Simulation summary

Compound  Symmetry  System  Method  Remark  Result
ordered CaSe0.5S0.5  No. 166  -  derived from HSE06, and from the study of doping limits (r2SCAN+rVV10, against HSE06's band edges)  -  energy difference between the n-type and p-type doping limits 4.93 eV
AgCuAl2S4  No. 82  -  r²SCAN  no self-trapped carrier was found  energy gain upon hole self-trapping 0.00 eV
Sc3MgN  Pm-3m  -  r²SCAN  -  G-modulus 61 GPa; modulus of elasticity 152 GPa
ScNiGa5  No. 123  -  r²SCAN  -  minimum swap energy ΔE_swap over pairs of unlike atoms 1.57 eV
HfTa2C3  No. 71  neutral missing carbon atom, in the carbon-rich limit  r²SCAN  -  E_form 0.68 eV
Cr3Pt12Al  P4/mmm  -  r²SCAN  -  formation energy per atom -0.43 eV/atom
Ta4Nb2C5  C2/m  -  r²SCAN  -  elongation of the equilibrium crystal shape 1.03; flatness of the equilibrium crystal shape 1.002; percentage of total facet area from the dominant form in the equilibrium morphology 67 %; mean surface energy of the equilibrium morphology 1.94 J/m2; formation energy of a 5-nanometer particle -0.491 eV/atom; Wadell sphericity of the Wulff polyhedron 0.81
KNa2Sb  No. 225  -  r²SCAN  -  theoretical density 2.99 g/cm³; energy above the lowest-energy combination of other phases -6 meV/atom; cohesive energy Ec 1.98 eV/atom
NaCaVO4  No. 63  -  r²SCAN  -  net spin moment 0.00 μB/atom
CuNi2O4  Fd-3m  (100) surface, slab: large  RPBE  -  E_ads of NH3 (RPBE) -0.62 eV
L12 ScPt3  -  -  revTPSS  -  net spin moment 0.00 μB/atom
La6MoO12  No. 148  -  r2SCAN+U  -  G-modulus 54 GPa; modulus of elasticity 142 GPa